non-crystalline HfO2 with 6.7 surface OH groups per square nanometer, reaction Hf(NMe2)4 → HfC8H24N4(H)* (in which the surface's O-H bond parts, with what it took from the surface in brackets; Hf(NMe2)4 = tetrakis(dimethylamido)hafnium) at a full inhibitor layer of 1-octanethiol (bound by OctSH + OH* → C8H17S* + H2O; 4.2 per nm²), less one molecule per cell,, 1.19 nm² slab cell, gas phase at 10 Pa
functional: transition-state theory on optB88-vdW//r²SCAN+rVV10
remark: not checked against measurements; from a constrained structure, not a true saddle; one patch of a glass that a learned potential made; the product can fall back, so it assumes a further step that takes 1 s; the top may be a constrained point on the way into the layer; with estimated vibrations
log10 of the net rate per site in s⁻¹ at 150 °C, ignoring competing reactions: -2.2
log10 of the net rate per site in s⁻¹ at 250 °C, ignoring competing reactions: -4.5
log10 of the net rate per site in s⁻¹ at 350 °C, ignoring competing reactions: -7.1